RPBE predicts that a 2D slab of Fe2AsPTe6 (remark: doubtful: it includes the strain energy of another functional's geometry) has an enthalpy of mixing from the two-dimensional end members FePTe3 and FeAsTe3 of the same structure type of 4.460 meV per atom.